First-principles data

r2SCAN meta-GGA run on amorphous Ga-Zn-O with Ga:Zn = 1:5, O atom (neighbours Ga at 1.85 Å (which has 4 O), Zn at 1.96 Å (3 O), Zn at 2.09 Å (5 O), Zn at 2.13 Å (4 O); 3.35 Å from the defect) at an O vacancy (charge +1; the missing O was bonded to 4 Zn; nearest metals Zn at 1.8 Å, Zn at 1.9 Å, Zn at 2.0 Å, Zn at 2.4 Å and Zn at 3.1 Å) (remark: not checked against measurements; a learned potential made the glass; this form is never the stable one in HSE06) finished: A_iso(¹⁷O) = -42.4 MHz, principal ¹⁷O hyperfine coupling constant of smallest magnitude = -33.1 MHz, intermediate-magnitude principal value of the ¹⁷O hyperfine tensor = -33.5 MHz, principal ¹⁷O hyperfine coupling constant of largest magnitude = -60.7 MHz
HSE06 on r2SCAN geometries run on amorphous Ga2O3, O atom (neighbours Ga at 1.90 Å (which has 4 O), Ga at 1.91 Å (5 O), Ga at 1.95 Å (4 O); 2.4 Å from the defect) at interstitial H (charge 0; as H on metal; nearest metals Ga at 1.8 Å, Ga at 1.9 Å, Ga at 2.4 Å, Ga at 2.9 Å and Ga at 3.0 Å) (remark: a learned potential made the glass; the structure isn't a minimum in HSE06; this form is never the stable one in HSE06) finished: A_iso(¹⁷O) = -55.9 MHz, principal ¹⁷O hyperfine coupling constant of smallest magnitude = -43.4 MHz, intermediate-magnitude principal value of the ¹⁷O hyperfine tensor = -43.7 MHz, principal ¹⁷O hyperfine coupling constant of largest magnitude = -80.5 MHz
HSE06 on r2SCAN geometries run on amorphous multicomponent oxide with In, Ga and Zn cations in a mole ratio of 2:1:2, O atom (neighbours Ga at 1.83 Å (which has 3 O), In at 2.22 Å (5 O), In at 2.37 Å (6 O), In at 2.46 Å (6 O); 3.32 Å from the defect) at an O vacancy (charge +1; the missing O was bonded to 1 In and 2 Ga; nearest metals Ga at 1.7 Å, Ga at 1.9 Å, In at 2.6 Å, Ga at 3.1 Å and Zn at 3.4 Å) (remark: not checked against measurements; a learned potential made the glass; this form is never the stable one in HSE06) finished: A_iso(¹⁷O) = -39.4 MHz, principal ¹⁷O hyperfine coupling constant of smallest magnitude = -27.0 MHz, intermediate-magnitude principal value of the ¹⁷O hyperfine tensor = -27.1 MHz, principal ¹⁷O hyperfine coupling constant of largest magnitude = -64.0 MHz
HSE06 on r2SCAN geometries run on amorphous multicomponent oxide with In, Ga and Zn cations in a mole ratio of 4:1:1, O atom (neighbours In at 2.19 Å (which has 6 O), In at 2.25 Å (6 O), In at 2.32 Å (5 O), In at 2.35 Å (5 O); 2.6 Å from the defect) at an O vacancy (charge +1; the missing O was bonded to 3 In; nearest metals In at 1.8 Å, In at 2.3 Å, In at 2.7 Å, In at 3.8 Å and In at 3.9 Å) (remark: not checked against measurements; a learned potential made the glass; it may ionize in a larger cell; this form is never the stable one in HSE06) finished: A_iso(¹⁷O) = -103 MHz, principal ¹⁷O hyperfine coupling constant of smallest magnitude = -90.0 MHz, intermediate-magnitude principal value of the ¹⁷O hyperfine tensor = -91.0 MHz, principal ¹⁷O hyperfine coupling constant of largest magnitude = -129 MHz
HSE06 on r2SCAN geometries run on amorphous Ga-Zn-O with Ga:Zn = 5:1, O atom (neighbours Ga at 1.87 Å (which has 3 O), Ga at 2.05 Å (5 O), Zn at 2.11 Å (4 O), Ga at 2.16 Å (5 O); 2.61 Å from the defect) at an O vacancy (charge +1; the missing O was bonded to 2 Ga and 1 Zn; nearest metals Ga at 1.5 Å, Zn at 2.3 Å, Ga at 2.4 Å, Ga at 3.0 Å and Zn at 3.5 Å) (remark: not checked against measurements; a learned potential made the glass; this form is never the stable one in HSE06) finished: A_iso(¹⁷O) = -46.7 MHz, principal ¹⁷O hyperfine coupling constant of smallest magnitude = -34.2 MHz, intermediate-magnitude principal value of the ¹⁷O hyperfine tensor = -34.5 MHz, principal ¹⁷O hyperfine coupling constant of largest magnitude = -71.4 MHz
r2SCAN meta-GGA run on amorphous multicomponent oxide with In, Ga and Zn cations in a mole ratio of 1:1:2, O atom (neighbours Ga at 1.89 Å (which has 4 O), Zn at 1.97 Å (3 O), Zn at 2.13 Å (4 O), In at 2.60 Å (6 O); 3.42 Å from the defect) at an O vacancy (charge +1; the missing O was bonded to 1 In, 1 Ga and 2 Zn; nearest metals Zn at 1.9 Å, Zn at 1.9 Å, In at 2.2 Å, Ga at 2.9 Å and Ga at 3.6 Å) (remark: not checked against measurements; a learned potential made the glass; it may ionize in a larger cell; this form is never the stable one in HSE06) finished: A_iso(¹⁷O) = -28.8 MHz, principal ¹⁷O hyperfine coupling constant of smallest magnitude = -20.7 MHz, intermediate-magnitude principal value of the ¹⁷O hyperfine tensor = -21.0 MHz, principal ¹⁷O hyperfine coupling constant of largest magnitude = -44.8 MHz
r2SCAN meta-GGA run on a-InGaZnO4 (low density, 4.75 g/cc), O atom (neighbours Ga at 1.86 Å (which has 4 O), Zn at 1.95 Å (4 O), In at 2.09 Å (3 O); 3.37 Å from the defect) at an O vacancy holding one H (charge 0; as H on metal; the missing O was bonded to 2 In and 1 Ga; nearest metals Ga at 1.6 Å, In at 2.3 Å, In at 3.2 Å, Ga at 3.3 Å and In at 3.6 Å) (remark: not checked against measurements; a learned potential made the glass; this form is never the stable one in HSE06) finished: A_iso(¹⁷O) = -106 MHz, principal ¹⁷O hyperfine coupling constant of smallest magnitude = -93.0 MHz, intermediate-magnitude principal value of the ¹⁷O hyperfine tensor = -94.0 MHz, principal ¹⁷O hyperfine coupling constant of largest magnitude = -131 MHz
r2SCAN meta-GGA run on amorphous In-Zn oxide (In:Zn = 2:1), O atom (neighbours In at 2.16 Å (which has 4 O), In at 2.23 Å (6 O), In at 2.32 Å (6 O), In at 2.34 Å (6 O); 4.51 Å from the defect) at an O vacancy holding one H (charge 0; as H on metal; the missing O was bonded to 4 In; nearest metals In at 2.0 Å, In at 2.2 Å, In at 2.2 Å, In at 2.7 Å and Zn at 3.6 Å) (remark: not checked against measurements; a learned potential made the glass; it may ionize in a larger cell; this form is never the stable one in HSE06) finished: A_iso(¹⁷O) = -57.5 MHz, principal ¹⁷O hyperfine coupling constant of smallest magnitude = -44.5 MHz, intermediate-magnitude principal value of the ¹⁷O hyperfine tensor = -44.8 MHz, principal ¹⁷O hyperfine coupling constant of largest magnitude = -83.3 MHz
r2SCAN meta-GGA run on amorphous In-Ga-Zn oxide (In:Ga:Zn = 2:1:3), O atom (neighbours Ga at 1.86 Å (which has 3 O), In at 2.14 Å (5 O), In at 2.16 Å (6 O); 2.9 Å from the defect) at an O vacancy (charge +1; the missing O was bonded to 1 In, 1 Ga and 2 Zn; nearest metals Ga at 1.8 Å, Zn at 2.2 Å, Zn at 2.3 Å, In at 2.5 Å and Zn at 3.5 Å) (remark: not checked against measurements; a learned potential made the glass; this form is never the stable one in HSE06) finished: A_iso(¹⁷O) = -39.7 MHz, principal ¹⁷O hyperfine coupling constant of smallest magnitude = -31.2 MHz, intermediate-magnitude principal value of the ¹⁷O hyperfine tensor = -31.6 MHz, principal ¹⁷O hyperfine coupling constant of largest magnitude = -56.2 MHz
HSE06 on r2SCAN geometries run on amorphous In-Ga-Zn oxide (In:Ga:Zn = 1:3:6), O atom (neighbours Zn at 1.91 Å (which has 3 O), Zn at 1.95 Å (4 O), Zn at 1.98 Å (4 O), Zn at 2.02 Å (4 O); H at 2.30 Å; 2.3 Å from the defect) at interstitial H (charge 0; as H on metal; nearest metals Zn at 1.8 Å, Zn at 1.8 Å, Ga at 2.4 Å, Ga at 2.7 Å and Zn at 3.0 Å) (remark: a learned potential made the glass; the structure isn't a minimum in HSE06; this form is never the stable one in HSE06) finished: A_iso(¹⁷O) = -38.8 MHz, principal ¹⁷O hyperfine coupling constant of smallest magnitude = -8.9 MHz, intermediate-magnitude principal value of the ¹⁷O hyperfine tensor = -9.6 MHz, principal ¹⁷O hyperfine coupling constant of largest magnitude = -98.0 MHz
r2SCAN meta-GGA run on amorphous In-Zn-O with In:Zn = 1:1, O atom (neighbours Zn at 1.93 Å (which has 3 O), In at 2.06 Å (5 O), Zn at 2.08 Å (4 O); 2.64 Å from the defect) at an O vacancy (charge +1; the missing O was bonded to 3 In and 1 Zn; nearest metals Zn at 1.8 Å, In at 2.1 Å, In at 2.1 Å, In at 2.9 Å and In at 3.1 Å) (remark: not checked against measurements; a learned potential made the glass; it may ionize in a larger cell; this form is never the stable one in HSE06) finished: A_iso(¹⁷O) = -30.5 MHz, principal ¹⁷O hyperfine coupling constant of smallest magnitude = -17.0 MHz, intermediate-magnitude principal value of the ¹⁷O hyperfine tensor = -17.3 MHz, principal ¹⁷O hyperfine coupling constant of largest magnitude = -57.1 MHz
HSE06 on r2SCAN geometries run on amorphous multicomponent oxide with In, Ga and Zn cations in a mole ratio of 1:2:1, O atom (neighbours Ga at 1.82 Å (which has 3 O), Zn at 1.89 Å (5 O), Zn at 1.93 Å (4 O); 2.41 Å from the defect) at an O vacancy (charge +1; the missing O was bonded to 1 In, 2 Ga and 1 Zn; nearest metals Ga at 1.8 Å, In at 1.9 Å, Ga at 2.1 Å, Zn at 2.5 Å and Zn at 3.5 Å) (remark: not checked against measurements; a learned potential made the glass; this form is never the stable one in HSE06) finished: A_iso(¹⁷O) = -31.7 MHz, principal ¹⁷O hyperfine coupling constant of smallest magnitude = -21.2 MHz, intermediate-magnitude principal value of the ¹⁷O hyperfine tensor = -21.4 MHz, principal ¹⁷O hyperfine coupling constant of largest magnitude = -52.6 MHz
LAK on r2SCAN geometries run on amorphous multicomponent oxide with In, Ga and Zn cations in a mole ratio of 1:1:4, O atom (neighbours Zn at 1.99 Å (which has 3 O), In at 2.16 Å (5 O), Zn at 2.16 Å (4 O), In at 2.39 Å (6 O); 2.31 Å from the defect) at an O vacancy holding two H (charge +1; as two H on metals; the missing O was bonded to 2 In and 2 Zn; nearest metals Zn at 2.0 Å, In at 2.0 Å, Zn at 2.2 Å, In at 2.9 Å and Ga at 3.0 Å) (remark: a learned potential made the glass; the structure isn't a minimum in HSE06; this form is never the stable one in HSE06) finished: A_iso(¹⁷O) = -65.0 MHz, principal ¹⁷O hyperfine coupling constant of smallest magnitude = -38.0 MHz, intermediate-magnitude principal value of the ¹⁷O hyperfine tensor = -38.0 MHz, principal ¹⁷O hyperfine coupling constant of largest magnitude = -120 MHz
HSE06 on r2SCAN geometries run on amorphous In-Ga oxide (In:Ga = 1:1), O atom (neighbours Ga at 1.87 Å (which has 4 O), In at 2.12 Å (5 O), In at 2.13 Å (4 O); 2.33 Å from the defect) at an O vacancy (charge +1; the missing O was bonded to 2 In and 1 Ga; nearest metals Ga at 1.7 Å, In at 1.9 Å, In at 2.7 Å, Ga at 3.1 Å and Ga at 3.2 Å) (remark: not checked against measurements; a learned potential made the glass; this form is never the stable one in HSE06) finished: A_iso(¹⁷O) = -47.3 MHz, principal ¹⁷O hyperfine coupling constant of smallest magnitude = -35.5 MHz, intermediate-magnitude principal value of the ¹⁷O hyperfine tensor = -35.8 MHz, principal ¹⁷O hyperfine coupling constant of largest magnitude = -70.6 MHz
HSE06 on r2SCAN geometries run on amorphous multicomponent oxide with In, Ga and Zn cations in a mole ratio of 1:3:2, O atom (neighbours Ga at 1.86 Å (which has 3 O), Ga at 1.90 Å (4 O), In at 2.10 Å (5 O); 2.29 Å from the defect) at an O vacancy (charge +1; the missing O was bonded to 1 In, 1 Ga and 1 Zn; nearest metals Ga at 1.7 Å, Zn at 2.0 Å, In at 2.5 Å, Ga at 3.1 Å and In at 3.4 Å) (remark: not checked against measurements; a learned potential made the glass; this form is never the stable one in HSE06) finished: A_iso(¹⁷O) = -64.5 MHz, principal ¹⁷O hyperfine coupling constant of smallest magnitude = -55.5 MHz, intermediate-magnitude principal value of the ¹⁷O hyperfine tensor = -56.1 MHz, principal ¹⁷O hyperfine coupling constant of largest magnitude = -82.0 MHz
HSE06 on r2SCAN geometries run on amorphous multicomponent oxide with In, Ga and Zn cations in a mole ratio of 2:1:1, O atom (neighbours Ga at 1.92 Å (which has 5 O), In at 2.22 Å (6 O), In at 2.32 Å (6 O), In at 2.39 Å (5 O); 2.55 Å from the defect) at interstitial H (charge 0; as H on metal; nearest metals Ga at 1.9 Å, Zn at 2.6 Å, Ga at 2.7 Å, Ga at 2.8 Å and In at 2.9 Å) (remark: a learned potential made the glass; this form is never the stable one in HSE06) finished: A_iso(¹⁷O) = -8.3 MHz, principal ¹⁷O hyperfine coupling constant of smallest magnitude = -2.3 MHz, intermediate-magnitude principal value of the ¹⁷O hyperfine tensor = -2.5 MHz, principal ¹⁷O hyperfine coupling constant of largest magnitude = -20.0 MHz